* CuAuY₂Si₂ (P6̄m2, no. 187), neutral Si vacancy (VSi) (next to 3 Au), 24-atom cell, μi = μi(pure element): GGA-PBEsol formation energy E_f 2.00 eV
* Nb₃K₂RbO₉ (P3m1, no. 156): MVS conduction-band effective mass 1.08 m_e
* orthorhombic ZnSnN2 (Pna21), (100) surface, 8.8 Å film: r²SCAN average nearest-neighbor distance 1.979 Å, film thickness (nucleus to nucleus) 6.841 Å, minimum distance between any two atoms 1.892 Å
* W₁₇LaC₁₈ (R3m, no. 160): optB86b-vdW near-Fermi-level density of states (DOS, window half-width ≈ 0.4 eV) 0.293 states/eV per atom
* ZrHfY₂N₄ (P2/m, no. 10), neutral Hf vacancy (VHf), 64-atom cell, μi = μi(pure element): HSE (remark: doubtful: it includes the strain energy of another functional's geometry) formation energy E_f 3.74 eV
* Y8C4Bi (C2/m): r2SCAN+SOC near-Fermi-level density of states (DOS, window half-width ≈ 0.4 eV) 0.682 states/eV per atom
* ZnCdS₂, thin film exposing the (110) face, ~10 Å thick ({21-30} of the parent hexagonal lattice), outermost S replaced by O: GGA-PBEsol average nearest-neighbor distance 2.249 Å, separation of the outermost nuclei along the surface normal 9.582 Å, nearest-neighbor distance between a substituted site and the rest of the film 1.857 Å
* low-temperature orthorhombic NaCN (Pmmn): HSE calculated electronic band gap 6.88 eV
* ZnCd₂Te₃ (Cc, no. 9): r²SCAN calculated electronic band gap 1.32 eV
* Ga₈TeSe₇ (P1, no. 1), P atom occupying a Se lattice site (PSe) (site 3 of 7), substitution level 1/14: r2SCAN+D3(BJ) (remark: doubtful: the moment doesn't fit the electron count, so bands are partly filled on this k-mesh) net spin magnetisation per cell 0.556 μB, largest atomic spin magnetic moment 0.083 μB
* Au₈SiGeO₈ (P4̄, no. 81): GGA-PBEsol harmonic average of the effective mass of holes over crystal directions 1.157 m_e, isotropic shear modulus μ (Hill approximation) 8.77 GPa, modulus of elasticity (Hill average) 25.45 GPa, max. Γ phonon freq. (computed cell) 854.9 cm⁻¹, Au₄SiO₄–Au₄GeO₄ mixing energy (P42/n endmembers as reference) -0.304 meV atom⁻¹, Poisson's ratio (Hill) 0.451
* PtNi4CuAl4 (Amm2), (010) surface, 7.6 Å film: r²SCAN surface energy per unit area 1.95 J/m²
* rubidium tetrachlorochromate(II) (Rb₂CrCl₄) (I4/mmm, no. 139), (001) surface plane, 7.9 Å thick: MACE-MPA-0 (machine-learned potential) surface energy per unit area 0.07 J/m²
* AlCuMg₁₄ (P6̄m2, no. 187), neutral Mg vacancy (VMg) (next to 12 Mg), calculated in a cell of 48 atoms: HISS near-Fermi-level density of states (DOS, window half-width ≈ 0.4 eV) 0.286 states/eV per atom
* CoTeBr (C2/m), sheet, 5 layers: N12-SX EA 3.87 eV
* Ta3Ti2C5 (R-3m), neutral Ta vacancy (site 2 of 2), 40-atom cell, from the pure elements: HSE (remark: doubtful: it includes the strain energy of another functional's geometry) formation energy E_f 4.58 eV